DFT results

The (110) surface of Ni₂GeSi (Pmm2) (4.5 Å film) was studied in LDA, where its density of states within about 0.2 eV of the Fermi energy equals 0.411 states/eV per atom.

When TiO2 (rutile, P42/mnm) is measured, the mean surface energy is 2.2 J/m² (calorimetry). Within r2SCAN, the (001) surface of TiO2 (Pnma) (4.5 Å film) is found to have a surface formation energy of 0.85 J m⁻².

Within PBEsol, a neutral Al vacancy (site 1 of 4) in InGa3Al4N8 (Pm) (32-atom cell, from the pure elements) is found to have a defect formation energy of 9.01 eV.

Within PBE+D4, a neutral Cd interstitial in CdZnS2 (R3m) (28-atom cell, from the pure elements) (remark: doubtful: it includes the strain energy of another functional's geometry) is found to have a defect formation energy of 3.00 eV.